Calculated properties

## GaTaO₄ [Cmmm, orthorhombic]
r²SCAN results
E_form: -2.66 eV per atom

## MoPt [Pmma], (101) surface, ending in Mo over Pt
r²SCAN results
Mo surface-atom displacement along the outward normal, referenced to the slab center: -0.22 Å

## AgNbO(SeO₃)₂ [Cmcm, orthorhombic], (310)-oriented surface, outermost layer OSe (out of O₂Se), subsurface 2 O, half a layer of Ag, Se, 2 O, O (out of O₂Se) and Nb₂O₂, from the bulk band edges
HSE results
electron affinity χ: 3.37 eV

## ε-GaSe, (0001)-oriented surface, outermost layer Se, subsurface Ga, from the bulk band edges
HSE results
electron affinity χ: 3.65 eV
measured: GaSe (phase not stated): electron affinity 3.35 eV

## ZnSe₀.₉₂₉O₀.₀₇₁ [P6₃mc, hexagonal], statistically disordered mixed crystal
r²SCAN results
atomic volume: 21.8 Å^3/atom

## Mg2.833Sn0.167N2 [Ia-3], random alloy
r²SCAN results
remark: The cell didn't keep the structure that is given, since the atoms of one kind of site moved 0.27 Å together, so its values are those of a distorted form
avg. interatomic distance for bonded Mg–N pairs: 2.15 Å
avg. interatomic distance for bonded Sn–N pairs: 2.32 Å

## Ba3CaRuO6 [R-3c], (11-20) surface, ending in 2 Ba over 2 O
r²SCAN results
remark: The ionisation energy lies outside the usual range, so it may be wrong
magnetization integrated within the sphere around each topmost Ru atom: 1.06 μB

## tetragonal MgF₂, Fᵢ
r2SCAN with HSE06 band edges results
N_unpaired (q = +1): 0.00
N_unpaired (q = 0): 1
N_unpaired (q = -1): 0.00

## zircon-type LuVO₄ [I4₁/amd, tetragonal], (101)-oriented surface, outermost layer Lu, subsurface 2 O
r²SCAN results
filled surface-state level above E_v: 0.24 eV
directionally averaged tensile surface stress: -0.1 N/m

## BaSe₃ [P4̄2₁m, tetragonal], Sb_Se, Wyckoff position 2c at (0, 0.5, 0.17)
r2SCAN+rVV10 with HSE06 band edges results
N_unpaired (q = +1): 0.00
N_unpaired (q = 0): 1
N_unpaired (q = -1): 0.00

## Mg0.246Ca0.754S [Fm-3m], random alloy
HSE results
calculated band-gap energy: 3.57 eV

## Mg₃ZnS₄ [P4̄3m, cubic], N_S
r2SCAN with HSE06 band edges results
N_unpaired (q = +3): 0.00
N_unpaired (q = +2): 1
N_unpaired (q = +1): 0.00
N_unpaired (q = 0): 1
N_unpaired (q = -1): 0.00

## quartz (SiO₂) [P3₂21, trigonal], Zr_Si–V_O complex
r²SCAN results
binding energy E_b for Zr_Si⁰ + V_O⁰ → (Zr_Si–V_O)⁰ (positive if bound): 0.08 eV
binding energy E_b for Zr_Si¹⁻ + V_O⁰ → (Zr_Si–V_O)¹⁻ (positive if bound): 0.77 eV

## InGaZnO₄ [P2/m, monoclinic], V_Ga–V_O complex, atomically ordered alloy
HSE results
net magnetic moment of the defect with charge 0: 1 μB
net magnetic moment of the defect with charge -1: 0 μB

## rutile (TiO₂), F_O–Mg_Ti complex
HSE results
remark: sensitive to the host's soft mode; the host may rearrange around F_O–Mg_Ti(+1)
binding energy E_b for Fermi level at the host's own trapped hole's level (positive if bound): 0.32 eV

## monoclinic HfO2 [P21/c], interstitial F
HSE results
remark: F_i can rearrange into a lower defect
net magnetic moment of the defect with charge -1: 0 μB